Simulation summary

crystal; case; method; remark; result
N-substituted o-ZrO2 (Pca2₁, polar) with N on 3.12% of anion sites and compensating vacancies on 1.56% of O sites; (111) film, ε_biaxial = -2%, Zr32O61N2 per cell; r2SCAN+rVV10; -; "volume/cation 33.33 Å^3; avg. polar displacement of anions vs. ideal fluorite lattice sites 0.279 Å; mean of the two in-plane normal stresses (positive in tension) -7.6 GPa"
β-N4Si3; interstitial silver atom, most stable configuration on the diffusion path; PBEsol; not checked against measurements; Ω_rel at q = 0 4.5 Å^3
orthorhombic (Pca2_1) ZrO2(001) ferroelectric capacitor with Ta-terminated TaN(111) electrodes at zero bias; film thickness 8 cation planes, misfit strain taken up by rock-salt TaN, sharp interfaces, no domain walls, P measured from cubic fluorite; r2SCAN+rVV10; not checked against measurements; bulk-averaged out-of-plane polar cation–anion offset Δz_bulk 0.29 Å
pristine Mo(110); "reaction ZnEt2 → ZnEt* + Et* (ZnEt2 = diethylzinc) at a full inhibitor layer of aniline (bound by aniline → C6H6N* + ½ H2; 2.6 per nm²), less one molecule per cell,, simulation cell cross-section 1.54 nm²"; rev-vdW-DF2//r2SCAN+rVV10; "not checked against measurements; from a constrained structure, not a true saddle"; "energy of the transition state with respect to the separated reactants -1.42 eV; activation barrier from the adsorbed state 0.14 eV; inhibitor-induced shift in transition-state energy (inhibited minus uninhibited surface, each at its best site) 0.24 eV"